Q: What does HSE06 give for an S atom replacing the N of an N dangling bond backed by two Si, near the Si3N4 interface on polar GaN faces (2.5 Å into the amorphous Si3N4 from interface 2, the N face, (000-1), of GaN against Si3N4) (remark: one site in one model; not checked against measurements)?
A: The passivation reaction energy (negative if exothermic) exchanging atoms with orthorhombic S8 and N2 molecules (Fermi level at mid-gap of GaN) is -1.39 eV.

Task: estimate the r²SCAN result for an N dangling bond (backed by two Si) with S in place of the N near the interface of SiO2 on Si3N4 (4.4 Å into the amorphous Si3N4 from interface 1) (remark: one site in one model; not checked against measurements).
Answer: passivation reaction energy (negative if exothermic) exchanging atoms with orthorhombic S8 and N2 molecules (Fermi level at mid-gap of amorphous Si3N4) -0.31 eV